compound, symmetry, system, functional, result
hexagonal GaS, -, As dopant on a S site (As_S), r²SCAN+rVV10 with HSE06 band edges, "spectral width of the emission at T = 300 K (e⁻ capture, initial q = 0) 0.32 eV"
ZnTiF6, R-3, H interstitial (H_i), r²SCAN with HSE06 band edges, FWHM at 300 K of the luminescence from hole capture by a centre of charge 0 0.57 eV
Pb2(SO4)F2, C2/c, Dy on Pb's site, r²SCAN with HSE06 band edges, FWHM at 300 K of the luminescence from hole capture by a centre of charge -1 0.60 eV
wolframite-type InVO4, -, "N dopant on an O site (N_O), Wyckoff position 4g (0.25, 0.12, 0.61)", r²SCAN with HSE06 band edges, "spectral width of the emission at T = 300 K (e⁻ capture, initial q = 0) 0.62 eV"